Computed values

Crystal; Symmetry; Theory; Remark; ΔE_mix vs. P4/nmm ZrTaN and P4/nmm HfTaN [meV atom⁻¹]
HfZrTa2N2; Imma; optB86b-vdW; doubtful: it includes the strain energy of another functional's geometry; 1.281